Computed values

Li8La7Ge10 (Cmmm) | r²SCAN | colour CIELAB (L*): 73 | colour CIELAB (a*): 0.00 | colour CIELAB (b*): 0.00 | colour CIELAB (C*): 0.00
CsZn₄As₃ (P4/mmm, tetragonal) | r²SCAN | electron density of states mass: 0.54 m_e | effective density of conduction states at 300 K: 1e+19 per cm³ | distance to the next conduction band: 1.08 eV | hole mass: 0.47 m_e | hole density of states mass: 1.6 m_e | effective density of valence states at 300 K: 4.9e+19 per cm³
Hf2NbIn (P4/mmm) | r²SCAN | permittivity at 633 nm (ε1): 5.9 | permittivity at 633 nm (ε2): 18
cubic Cr₃B₇O₁₃Cl boracite | r2SCAN+U | Curie Weiss temperature: -23 K
LaY3Ni8 (R3m) | r²SCAN (remark: metallic, and in good metals electrons carry most of the heat) | bulk over shear modulus: 2.67 | longitudinal sound speed: 4.84 km/s | transverse sound speed: 2.42 km/s | mean sound speed: 2.71 km/s | Debye temperature: 325 K | minimum lattice thermal conductivity: 0.87 W/(m K)
ErCo₄B (P6/mmm, hexagonal) | r²SCAN (remark: 4f moments left out) | log moment slope with log volume: 1.27 | hydrostatic bulk modulus: 171 GPa
V2CrPd (P4/mmm) | r²SCAN | calculated band gap: 0.00 eV
Ba6S5F (C2/m) | r2SCAN+rVV10 | interband ε2 (3 eV): 0.05 | interband ε2 (5 eV): 3.0
NaLiMn₂Br₆ (R3, rhombohedral) | r2SCAN+U+rVV10 shifted to the HSE06 gap | refractive index at 589 nm (across c): 1.93 | refractive index at 589 nm (along c): 1.94
K₃Ag₂MgF₉ (P4/mmm, tetragonal) | r²SCAN | daylight through a 10 nm film: 96 % | width of hyperbolic range: 0.21 eV | mean interband ε2 from 800 to 2500 nm: 5.5
LaMn3Sc4O12 (Im-3) | r2SCAN+U | mean spins with what they induce (Mn): 4 μB
RaPtCl5 (C2/c) | r2SCAN+rVV10 | mean electron effective mass: 0.12 m_e
HfS₂Cl₂ (C2/m, monoclinic) | r2SCAN + SOC | valence spin splitting: 0.00 meV | valence spin splitting coefficient α: 0.00 eV Å | conduction spin splitting: 0.00 meV | conduction spin splitting coefficient α: 0.00 eV Å
KNaVO3 (C2/c) | r2SCAN+U shifted to the HSE06 gap | refractive index at long wavelengths: 1.81 | electronic permittivity: 3.27 | refractive index at 589 nm: 1.84 | birefringence at long wavelengths: 0.165 | birefringence at 589 nm: 0.178 | Abbe number: 29
FrRb2I3 (P-3m1) | r2SCAN+rVV10 | mean electron effective mass: 0.35 m_e
Li₃Mg₃In₂ (R3m, rhombohedral) | r²SCAN | reflectance (450 nm): 76 % | reflectance (550 nm): 71 % | reflectance (633 nm): 60 % | reflectance (650 nm): 58 %